{"formula": "C", "sg": "Fd-3m, cubic", "case": "point defect Ag_C, charge -2, spin 1/2, about Cs symmetry, nucleus: C with 4 C at 1.54 to 1.57 Å, 4.64 Å from the atom with the most spin", "xc": "r²SCAN on HSE06 geometries", "remark": "in a test radical the isotropic part was over 25% off the all-electron value", "¹³C isotropic hyperfine parameter a_iso [MHz]": 12.8, "b(¹³C) (where A∥ = a + 2b) [MHz]": 0.87}
{"formula": "4H-SiC", "sg": "P63mc, hexagonal", "case": "vacant Si site neighboring vanadium substituting for Si, 4H polytype, charge -2, spin 1/2, on the hexagonal site of Si and the quasi-cubic site of Si, about C1 symmetry, nucleus: C with 3 Si at 1.82 to 1.83 Å, with the most spin", "xc": "DD-PBE0 on HSE06 geometries", "remark": "the ground state is unsure", "¹³C isotropic hyperfine parameter a_iso [MHz]": 105, "b(¹³C) (where A∥ = a + 2b) [MHz]": 50.4, "local spin population from Voronoi analysis [electrons]": 0.567}